Calculated properties

Compound & Symmetry & System & Functional & Result \\
\hline
AlCsSe2 & C2/c, No. 15 & - & GGA-PBEsol & E_form -1.17 eV/atom \\
MgBi4O8 & P-1 & F substituting for O (next to 3 Bi), 12.5% F & HSE & calculated largest energy gap near the Fermi level 2.449 eV; calculated E_LUMO − E_HOMO 0.000 eV \\